First-principles data

[optB86b-vdW] trigonal Ca₂Ga₂Se₂S₃ in P3̄m1: total magnetic moment per atom = 0.00 μB/atom
[r2SCAN+rVV10] orthorhombic ZrBr₄ (zirconium tetrabromide) in Pca2₁: E_form = -1.58 eV per atom [measured: ZrBr4 (Pa-3): formation enthalpy = -803 kJ/mol (298 K)]
[DFT (r2SCAN)] orthorhombic Ba-Pd-Cd compound BaPd₄Cd in Cmmm: total magnetic moment per atom = 0.00 μB/atom
[DFT (r2SCAN)] hexagonal Gd-Mg compound GdMg₂ in P6₃/mmc: total magnetic moment per atom = 2.89 μB/atom
[DFT (r2SCAN)] tetragonal CaMgSi (calcium magnesium silicide) in I4/mmm: ρ = 2.19 g/cc, cohesive energy (E_coh) = 3.16 eV per atom, D(EF) = 0.759 per eV per atom
[DFT (r2SCAN)] B2 AuCd in Pm-3m, (110) surface: E_vac − EF = 4.53 eV
[DFT (r2SCAN)] In2O3: In2O3 with 2 Ga, 1 O and 1 Si added, and 3 In removed, in charge state −1, structure e041eb: total energy change from the initial state = -0.50 eV
[r2SCAN+rVV10] monoclinic lead palladium bromide Pb₂PdBr₆ in P2₁/c: total magnetic moment per atom = 0.00 μB/atom
[r2SCAN] HfN/HfO₂ (1.8 nm)/SiO₂ (0.5 nm) with 1 Sr in the cap plane and 3 N in the oxygen plane: gate threshold voltage = 0.540 V, log₁₀ of the gate dielectric leakage = -3.93 A/cm², WF_eff = 4.73 eV
[r2SCAN+rVV10] monoclinic sodium calcium scandium bromide NaCaScBr₆ in Cc: E_form = -2.01 eV per atom
[DFT (r2SCAN)] orthorhombic calcium scandium germanide CaSc₃Ge₄ in Pmm2: V/N = 20.3 A^3/atom
[DFT (r2SCAN)] rhombohedral radium actinium rhodium oxide Ra₃AcRhO₆ in R3̄c: E_form = -2.51 eV per atom
[r2SCAN+rVV10] cubic ZrTeSe in F4̄3m: ρ = 5.66 g/cc, signed distance to the hull of all other phases (positive above) = 35 meV per atom, cohesive energy (E_coh) = 5.01 eV per atom, D(EF) = 0.04 per eV per atom
[hybrid DFT (HSE06)] orthorhombic strontium cadmium arsenide Sr₂CdAs₂ in Cmc2₁: calculated Eg = 1.20 eV
[HSE06+D3] rhombohedral PbAsO₃Cl in R3̄: calculated smallest valence-to-conduction band separation at the same k-point = 4.56 eV, ρ = 6.15 g/cc, signed distance to the hull of all other phases (positive above) = 14 meV per atom
[DFT (r2SCAN)] half-Heusler MgCuSn, (111) face: surface formation energy = 0.98 J/m^2